First-principles data

[DFT-r2SCAN] germanium monotelluride (#160), polar rhombohedral, (01-1-1) plane sheared in the [10-11] direction, all other stresses relaxed to zero: stiffness of the softest long-wavelength acoustic mode at a shear strain of 3.9% = 3.6 GPa
[DFT-r2SCAN] TiO2 (I41/amd), anatase structure, in tension along [100], other stresses relaxed: smallest Christoffel matrix eigenvalue ρv² over all directions at 2.5% tensile strain = 39.5 GPa
[DFT-r2SCAN] ZnO (P63mc), wurtzite structure, in hydrostatic tension: ρv² of the softest acoustic branch in the long-wave limit (mean linear strain ε = 10%) = 22.6 GPa
[DFT-r2SCAN] boron arsenide (#216), under (110)[001] shear, all other stress components relaxed: stiffness of the softest long-wavelength acoustic mode at a shear strain of 21% = 58.8 GPa
[r2SCAN+rVV10] antimony(III) telluride (#166), tetradymite structure, tensile loading in the [2-1-10] direction, all other stress components relaxed to zero: smallest Christoffel matrix eigenvalue ρv² over all directions at 5% tensile strain = 11.3 GPa
[DFT-r2SCAN] zirconium monocarbide (#225), under [100] uniaxial tensile stress: smallest Christoffel matrix eigenvalue ρv² over all directions at 5% tensile strain = 132.9 GPa, smallest Christoffel matrix eigenvalue ρv² over all directions at 7.5% tensile strain = 109.7 GPa
[DFT-r2SCAN] trinickel silicide (#221), L12-ordered, fully relaxed [111] tensile test: smallest Christoffel matrix eigenvalue ρv² over all directions at 5% tensile strain = 60.8 GPa, smallest Christoffel matrix eigenvalue ρv² over all directions at 7.5% tensile strain = 46.6 GPa
[DFT-r2SCAN] niobium trialuminide (#139), D022, uniaxial [001] tension under a fixed hydrostatic pressure of 8 GPa, all other stress components relaxed, stress and strain taken as increments from the hydrostatic state (remark: past the first instability in r2SCAN): smallest Christoffel matrix eigenvalue ρv² over all directions at 20% tensile strain = 20.8 GPa, smallest Christoffel matrix eigenvalue ρv² over all directions at 22.5% tensile strain = 14.2 GPa
[DFT-r2SCAN] elemental silver (#225), under [111] uniaxial tensile stress (remark: past the first instability in r2SCAN): smallest Christoffel matrix eigenvalue ρv² over all directions at 10% tensile strain = -1.4 GPa, smallest Christoffel matrix eigenvalue ρv² over all directions at 17.5% tensile strain = -8.2 GPa
[DFT-r2SCAN] ruthenium(IV) oxide (#136), rutile-type, [001] shear of (010) planes, otherwise stress-free (remark: run without spin, though a magnetic state lies lower at the highest stress; past the first instability in r2SCAN): stiffness of the softest long-wavelength acoustic mode at a shear strain of 26.2% = 24.8 GPa
[DFT-r2SCAN] nickel monoaluminide (#221), under [210] uniaxial tensile stress (remark: past the first instability in r2SCAN): smallest Christoffel matrix eigenvalue ρv² over all directions at 30% tensile strain = 2.1 GPa, smallest Christoffel matrix eigenvalue ρv² over all directions at 35% tensile strain = -14.1 GPa
[DFT-r2SCAN] zirconium dioxide (#137), tetragonal structure, uniaxial tension along [100], other stresses relaxed (remark: past the first instability in r2SCAN): smallest Christoffel matrix eigenvalue ρv² over all directions at 2.5% tensile strain = -3.0 GPa, smallest Christoffel matrix eigenvalue ρv² over all directions at 5% tensile strain = -44.5 GPa, smallest Christoffel matrix eigenvalue ρv² over all directions at 10% tensile strain = -150.1 GPa, smallest Christoffel matrix eigenvalue ρv² over all directions at 17.5% tensile strain = -101.4 GPa, smallest Christoffel matrix eigenvalue ρv² over all directions at 27.5% tensile strain = -10.6 GPa
[DFT-r2SCAN] silicon dioxide (#136), rutile-type, tension parallel to [001] (other stress components fully relaxed): smallest Christoffel matrix eigenvalue ρv² over all directions at 12.5% tensile strain = 123.9 GPa, smallest Christoffel matrix eigenvalue ρv² over all directions at 15% tensile strain = 102.5 GPa
[DFT-r2SCAN] InN (P63mc), wurtzite structure, in tension along [2-1-10], other stresses relaxed: smallest Christoffel matrix eigenvalue ρv² over all directions at 17.5% tensile strain = 14.6 GPa
[DFT-r2SCAN] lithium tantalate (#161), LiNbO3-type, equibiaxial tensile strain in the (0001) plane, relaxed along the plane normal (remark: the structure may change to another form before the highest stress; past the first instability in r2SCAN): effective elastic constant of the slowest sound wave at a biaxial strain of 10.5% = -210.7 GPa, effective elastic constant of the slowest sound wave at a biaxial strain of 12% = -11.2 GPa, effective elastic constant of the slowest sound wave at a biaxial strain of 13.2% = -440.2 GPa, effective elastic constant of the slowest sound wave at a biaxial strain of 20% = -101.3 GPa
[DFT-r2SCAN] ruthenium metal (#225), uniaxial strain ε_zz, z ⊥ (110), ε_xx = ε_yy = ε_xy = 0 (remark: run without spin, though a magnetic state lies lower at the highest stress; past the first instability in r2SCAN): smallest Christoffel matrix eigenvalue ρv² over all directions at 6% tensile strain = 96.3 GPa, smallest Christoffel matrix eigenvalue ρv² over all directions at 12% tensile strain = 73.9 GPa, smallest Christoffel matrix eigenvalue ρv² over all directions at 18% tensile strain = 23.0 GPa
[DFT-r2SCAN] ruthenium monosilicide (#221), (111) equi-biaxial tensile straining with free Poisson relaxation perpendicular to the plane (remark: past the first instability in r2SCAN): effective elastic constant of the slowest sound wave at a biaxial strain of 6% = 61.1 GPa, effective elastic constant of the slowest sound wave at a biaxial strain of 10% = 38.6 GPa, effective elastic constant of the slowest sound wave at a biaxial strain of 16% = 12.5 GPa
[DFT-r2SCAN] titanium mononitride (#225), under (111)[11-2] shear, all other stress components relaxed: stiffness of the softest long-wavelength acoustic mode at a shear strain of 14% = 127.4 GPa
[DFT-r2SCAN] FeAl (Pm-3m), in tension along [100], other stresses relaxed (remark: a lower, probably false magnetic state was set aside; run without spin, though a magnetic state lies lower at the highest stress): smallest Christoffel matrix eigenvalue ρv² over all directions at 5% tensile strain = 68.6 GPa